gaseous Lu(OH)3⁺, doublet, cation of: trihydroxolutetium; ωB97X-D3(BJ); distance from the Lu centre to the nearest ligand O atom 1.915 Å; longest center-to-ligand Lu–O distance 2.053 Å; smallest ∠(O–Lu–O) 67 deg; ∠(O–Lu–O)_max 119 deg